DFT results

With PBEsol, we obtain for V_Sc^{0} in cubic Sc3In (32-atom cell, Sc-rich) an E_form of 1.37 eV. With HSE06, we obtain for Bi_Ag^{0} (site 2 of 3) in Ba2Ag4Sn3Bi (P-4m2, No. 115) (30-atom cell, from the pure elements) (remark: doubtful: it includes the strain energy of another functional's geometry) an E_form of -0.07 eV. With r2SCAN, we obtain for Ti_Nb^{0} in TiNbF6 (Fm-3m, No. 225) (32-atom cell, from the pure elements) an E_form of -2.68 eV. Calculations on V_P^{0} (site 1 of 4) in In6NP4As (P3m1, No. 156) (36-atom cell, from the pure elements) with r2SCAN+D3(BJ)-ATM (remark: doubtful) yield an E_form of 2.78 eV. With optPBE-vdW, we obtain for V_Mg^{0} (next to 1 S and 3 Te) in Mg2Zn5STe6 (R3m, No. 160) (42-atom cell, from the pure elements) (remark: doubtful: it includes the strain energy of another functional's geometry) an E_form of 3.31 eV. Calculations on N_i^{0} in Rh3Pt (Pm-3m, No. 221) (32-atom cell, Pt-rich) with HSE06 (remark: doubtful: it includes the strain energy of another functional's geometry) yield an E_form of 1.73 eV. Calculations on V_Zn^{0} in Sc3Zn2Ga (P-3m1, No. 164) (36-atom cell, from the pure elements) with PBEsol yield an E_form of 1.60 eV. Calculations on V_Sc^{0} in ScMnGe (P31m, No. 157) (27-atom cell, from the pure elements) with r2SCAN yield an E_form of 3.51 eV. Calculations on V_Ag^{0} (site 4 of 5) in Ag12InSn3 (P4/mmm, No. 123) (32-atom cell, from the pure elements) with r2SCAN yield an E_form of 0.47 eV. Calculations on V_Cu^{0} in NiCu2Al4 (I4/mmm, No. 139) (28-atom cell, from the pure elements) with PET-OMat-S (machine-learned potential) yield an E_form of 0.38 eV. With r2SCAN, we obtain for Mg_Al^{0} (site 2 of 4) in Mg3LaAl8 (P3, No. 143) (36-atom cell, from the pure elements) an E_form of 0.42 eV. With PBEsol, we obtain for V_Y^{0} (site 2 of 3) in Y7Rh3 (P63mc, No. 186) (40-atom cell, Y-rich) an E_form of 2.92 eV. Calculations on a neutral H interstitial in MgCd2ZnSe4 (Pm) (32-atom cell, from the pure elements) with HSE06 yield an E_form of 1.92 eV. Calculations on a neutral Ru-on-Fe antisite in ScRuFe2C (P4/mmm) (30-atom cell, from the pure elements) with PET-OMat-S (machine-learned potential) yield an E_form of -0.07 eV. With PET-OMAD-S (machine-learned potential), we obtain for Mg_Zn^{0} (8-fold site) in BaMg6Zn4 (P-6m2, No. 187) (33-atom cell, from the pure elements) an E_form of 0.48 eV. Calculations on V_Pt^{0} (8-fold site) in Ca2TaPt3Ge4 (P-4m2, No. 115) (30-atom cell, from the pure elements) with HSE06 (remark: doubtful: it includes the strain energy of another functional's geometry) yield an E_form of 3.15 eV.